Pd5TlSe [P4/mmm], r2SCAN structure; PBEsol + Boltzmann transport with a constant mean free path (remark: the same calculation in r2SCAN missed its lab check); normal Hall coefficient at 295 K (low field along a, negative for n-type conduction): -2.01 ×10⁻¹⁰ m³/C; normal Hall coefficient at 295 K in a weak magnetic field parallel to c (negative for n-type conduction): -4.35 ×10⁻¹⁰ m³/C; ordinary ⟨R<sub>H</sub>⟩ (295 K, B → 0, orientation average): -2.79 ×10⁻¹⁰ m³/C
LaPt<sub>5</sub> [P6/mmm], DFT-r2SCAN optimised crystal structure; HSE06 + Boltzmann transport with a constant mean free path (remark: the same calculation in r2SCAN missed its lab check; so anisotropic that a polycrystal's value can lie far from the mean); normal Hall coefficient at 295 K (low field along a, negative for n-type conduction): -0.125 ×10⁻¹⁰ m³/C; normal Hall coefficient at 295 K in a weak magnetic field parallel to c (negative for n-type conduction): 2.02 ×10⁻¹⁰ m³/C; ordinary ⟨R<sub>H</sub>⟩ (295 K, B → 0, orientation average): 0.589 ×10⁻¹⁰ m³/C
LuPtSi [Pnma], r2SCAN structure, axes b < a < c; r2SCAN + Boltzmann transport with a constant relaxation time (remark: this method missed its lab check on Hall coefficients for a constant mean free path; so anisotropic that a polycrystal's value can lie far from the mean); normal Hall coefficient at 295 K (low field along a, negative for n-type conduction): 5.98 ×10⁻¹⁰ m³/C; ordinary low-field Hall coefficient R<sub>H</sub> for B ∥ b at 295 K (negative for electrons): 0.849 ×10⁻¹⁰ m³/C; normal Hall coefficient at 295 K in a weak magnetic field parallel to c (negative for n-type conduction): 3.32 ×10⁻¹⁰ m³/C; ordinary ⟨R<sub>H</sub>⟩ (295 K, B → 0, orientation average): 3.38 ×10⁻¹⁰ m³/C
AgTe3 [Im-3m], r2SCAN structure; r2SCAN + Boltzmann transport with a constant mean free path (remark: this method missed its lab check; without dispersion, so weakly bound layers or chains may lie too far apart; the lattice has imaginary phonons at 295 K in one or more functionals); 295 K ordinary Hall coeff. (low field, − for electrons, + for holes): -1.32 ×10⁻¹⁰ m³/C
YNb<sub>6</sub>Sn<sub>6</sub> [P6/mmm], DFT-r2SCAN optimised crystal structure; r2SCAN + spin-orbit coupling + Boltzmann transport with a constant mean free path (remark: the same calculation in r2SCAN missed its lab check); normal Hall coefficient at 295 K (low field along a, negative for n-type conduction): -6.94 ×10⁻¹⁰ m³/C; normal Hall coefficient at 295 K in a weak magnetic field parallel to c (negative for n-type conduction): 19.1 ×10⁻¹⁰ m³/C; ordinary ⟨R<sub>H</sub>⟩ (295 K, B → 0, orientation average): 1.74 ×10⁻¹⁰ m³/C
α-NaHg, structure optimized with r2SCAN, axes chosen so that b > a > c; PBEsol + Boltzmann transport with a constant mean free path (remark: the same calculation in r2SCAN missed its lab check; so anisotropic that a polycrystal's value can lie far from the mean); normal Hall coefficient at 295 K (low field along a, negative for n-type conduction): -4.90 ×10⁻¹⁰ m³/C; ordinary low-field Hall coefficient R<sub>H</sub> for B ∥ b at 295 K (negative for electrons): -3.23 ×10⁻¹⁰ m³/C; normal Hall coefficient at 295 K in a weak magnetic field parallel to c (negative for n-type conduction): -4.48 ×10⁻¹⁰ m³/C; ordinary ⟨R<sub>H</sub>⟩ (295 K, B → 0, orientation average): -4.20 ×10⁻¹⁰ m³/C
BaAg5 [P6/mmm], r2SCAN structure; HSE06 + Boltzmann transport with a constant mean free path (remark: the same calculation in r2SCAN missed its lab check; a component's sign depends on the scattering that is assumed; so anisotropic that a polycrystal's value can lie far from the mean); normal Hall coefficient at 295 K (low field along a, negative for n-type conduction): -1.34 ×10⁻¹⁰ m³/C; normal Hall coefficient at 295 K in a weak magnetic field parallel to c (negative for n-type conduction): -6.92 ×10⁻¹⁰ m³/C; ordinary ⟨R<sub>H</sub>⟩ (295 K, B → 0, orientation average): -3.20 ×10⁻¹⁰ m³/C
RbTe<sub>6</sub> [C2/c], r2SCAN-relaxed structure, b < a < c; r2SCAN + spin-orbit coupling + Boltzmann transport with a constant mean free path (remark: the same calculation in r2SCAN missed its lab check; without dispersion, so weakly bound layers or chains may lie too far apart; so anisotropic that a polycrystal's value can lie far from the mean; numerically unsure, as it hardly conducts in one direction); ordinary ⟨R<sub>H</sub>⟩ (295 K, B → 0, orientation average): 9.14 ×10⁻¹⁰ m³/C
C15 HfNi<sub>2</sub> [Fd-3m], DFT-r2SCAN optimised crystal structure; PBEsol + Boltzmann transport with a constant relaxation time (remark: the same calculation in r2SCAN missed its lab check on Hall coefficients for a constant mean free path; the mean Hall coefficient's sign depends on the scattering that is assumed); 295 K ordinary Hall coeff. (low field, − for electrons, + for holes): 3.10 ×10⁻¹⁰ m³/C
V<sub>2</sub>B<sub>3</sub> [Cmcm], structure optimized with r2SCAN, axes chosen so that b > a > c; HSE06 + Boltzmann transport with a constant relaxation time (remark: the same calculation in r2SCAN missed its lab check on Hall coefficients for a constant mean free path; the mean Hall coefficient's sign depends on the scattering that is assumed); normal Hall coefficient at 295 K (low field along a, negative for n-type conduction): -0.417 ×10⁻¹⁰ m³/C; ordinary low-field Hall coefficient R<sub>H</sub> for B ∥ b at 295 K (negative for electrons): 0.060 ×10⁻¹⁰ m³/C; normal Hall coefficient at 295 K in a weak magnetic field parallel to c (negative for n-type conduction): -0.589 ×10⁻¹⁰ m³/C; ordinary ⟨R<sub>H</sub>⟩ (295 K, B → 0, orientation average): -0.315 ×10⁻¹⁰ m³/C
ScRuP [P-62m], r2SCAN structure; r2SCAN + Boltzmann transport with a constant mean free path (remark: this method missed its lab check; so anisotropic that a polycrystal's value can lie far from the mean); normal Hall coefficient at 295 K (low field along a, negative for n-type conduction): -2.97 ×10⁻¹⁰ m³/C; normal Hall coefficient at 295 K in a weak magnetic field parallel to c (negative for n-type conduction): 52.6 ×10⁻¹⁰ m³/C; ordinary ⟨R<sub>H</sub>⟩ (295 K, B → 0, orientation average): 15.5 ×10⁻¹⁰ m³/C
Mg<sub>2</sub>Au [Pnma], r2SCAN-relaxed structure, b < a < c; HSE06 + Boltzmann transport with a constant relaxation time (remark: the same calculation in r2SCAN missed its lab check on Hall coefficients for a constant mean free path; a component's sign depends on the scattering that is assumed); normal Hall coefficient at 295 K (low field along a, negative for n-type conduction): 0.144 ×10⁻¹⁰ m³/C; ordinary low-field Hall coefficient R<sub>H</sub> for B ∥ b at 295 K (negative for electrons): 0.427 ×10⁻¹⁰ m³/C; normal Hall coefficient at 295 K in a weak magnetic field parallel to c (negative for n-type conduction): 0.891 ×10⁻¹⁰ m³/C; ordinary ⟨R<sub>H</sub>⟩ (295 K, B → 0, orientation average): 0.487 ×10⁻¹⁰ m³/C